SrCa2WN4 [Pmn2_1, orthorhombic] (for T = 600 K) was studied in DFT (r2SCAN), where its lattice thermal conductivity equals 3.4 W/(m K), its isotopically pure lattice thermal conductivity equals 3.4 W/(m K), its lattice thermal conductivity in 100 nm grains equals 2.6 W/(m K), its lattice thermal diffusivity equals 1.5 mm²/s, its isochoric heat capacity equals 2.19 MJ/(m³ K) and its heat capacity weighted anharmonic linewidth percent of frequency equals 3.9.

Within DFT (r2SCAN), γ-Ge3N4 [Fd-3m] is found to have an electron Frohlich coupling of 0.691, an electron polaron binding of 67 meV, an electron polaron mass of 0.48 m_e and a mean longitudinal polar phonon of 96 meV.

Within r²SCAN+rVV10, In3AsSe3 [Cm] (at 300 K) is found to have a median free path (heat carriers) of 23 nm, a median speed (heat carriers) of 1.4 km/s and a median lifetime (heat carriers) of 18 ps.

LaNb3O9 [C2, monoclinic] was studied in DFT (r2SCAN), where its elastic constant (C44) equals 49.9 GPa, its elastic constant (C55) equals 66.0 GPa, its elastic constant (C66) equals 35.2 GPa, its elastic constant (C15) equals -32.3 GPa, its elastic constant (C25) equals -17.7 GPa and its elastic constant (C35) equals 6.3 GPa.

SrAg2SnSeS3 [P1] was studied in r²SCAN+rVV10, where its mean phonon frequency (Ag) equals 77 cm-1, its mean phonon frequency (Sr) equals 83 cm-1, its mean phonon frequency (Sn) equals 146 cm-1, its mean phonon frequency (Se) equals 137 cm-1 and its mean phonon frequency (S) equals 219 cm-1.

Within DFT (r2SCAN), YNi2Ge2 [I4/mmm, tetragonal] is found to have a mean on site force constant (Y) of 94 N/m, a mean on site force constant (Ni) of 119 N/m and a mean on site force constant (Ge) of 170 N/m.

Within DFT (r2SCAN), cuprous oxide (Cu2O) [Pn-3m, cubic] is found to have a mean static permittivity of 9.2, a mean polar phonon of 52 meV and a mean phonon of 34 meV. Experimentally, it has a static permittivity of 7.5.

Within DFT (r2SCAN), BaSi6N8 [Imm2, orthorhombic] (for T = 600 K) is found to have a cubic forces at classical thermal displacements percent of harmonic of 16, a four phonon percent of heat carrying phonons scattering of 11 and a tunnelling percent of conductivity of 5.

Holes in orthorhombic zinc tantalate was studied in HSE06 + SOC, where its highest power factor over relaxation time (300 K) equals 16 ×10¹⁰ W/(m K² s), its highest power factor over relaxation time (600 K) equals 22 ×10¹⁰ W/(m K² s) and its highest power factor over relaxation time (900 K) equals 24 ×10¹⁰ W/(m K² s).

wurtz-stannite Cu2HgSiSe4 (for T = 300 K) was studied in DFT (r2SCAN), where its lattice thermal conductivity within one 100 nm grain (a) equals 0.85 W/(m K), its lattice thermal conductivity within one 100 nm grain (b) equals 0.57 W/(m K) and its lattice thermal conductivity within one 100 nm grain (c) equals 0.65 W/(m K).

Within DFT (r2SCAN), Ba2IrO4 [I4/mmm, tetragonal] is found to have a nearest neighbours (Ir–O) of 2.01 Å and a nearest neighbours (Ba–O) of 2.68 Å.

BaMnB2O5 [P2_1/c, monoclinic] was studied in r²SCAN+U, where its mean on site force constant (Ba) equals 104 N/m, its mean on site force constant (Mn) equals 163 N/m, its mean on site force constant (B) equals 619 N/m and its mean on site force constant (O) equals 331 N/m.

Holes in lithium cadmium borate (LiCdBO3) [P-1, triclinic] was studied in r²SCAN + SOC, where its Seebeck coefficient at 300 K (doping 1e+18 per cm³) equals 770 μV/K, its Seebeck coefficient at 300 K (doping 1e+19 per cm³) equals 571 μV/K, its Seebeck coefficient at 300 K (doping 1e+20 per cm³) equals 375 μV/K and its Seebeck coefficient at 300 K (doping 1e+21 per cm³) equals 187 μV/K.

Within r²SCAN+U, Sr6Mn5O15 [R32, rhombohedral] is found to have an isochoric specific heat at 298 K of 0.493 J/(g K).

Within r²SCAN + SOC, holes in TaNbO5 [Cc] is found to have a Seebeck coefficient at 300 K (doping 1e+18 per cm³) of 660 μV/K, a Seebeck coefficient at 300 K (doping 1e+19 per cm³) of 462 μV/K, a Seebeck coefficient at 300 K (doping 1e+20 per cm³) of 273 μV/K and a Seebeck coefficient at 300 K (doping 1e+21 per cm³) of 124 μV/K.

Within r²SCAN+rVV10, RbNa2Au3As2 [R-3m, rhombohedral] is found to have an isochoric specific heat at 298 K of 0.223 J/(g K).